PBEsol gives F at the Σ5 (001) twist grain boundary in fcc Cu (1.56 solute atoms per nm²) (remark: the same calculation in r2SCAN missed its lab check) a lowest segregation energy E$_{seg}$,min with respect to the most stable solute site in bulk Cu (negative if bound) of -0.69 eV.
RPBE gives B diffusion along the coincidence interface of Cu(111) with bcc Ta(110) (commensurate 14:10 supercell, rotated 10.2°, with Ta strained 3.1%/-2.7%) (remark: the same calculation in r2SCAN missed its lab check; an idealized interface) a segregation energy relative to the most stable site in bulk Cu (negative = favourable) of -1.80 eV.
r2SCAN gives Mn diffusion along the coincidence interface of Cu(111) with C-terminated 3C-SiC(-1-1-1) (surface cell ratio 13:9, misorientation 13.9°, ε1 = -1.4% and ε2 = -1.4% in SiC) (remark: this method missed its lab check; an idealized interface) a segregation energy relative to the most stable site in bulk Cu (negative = favourable) of -0.72 eV.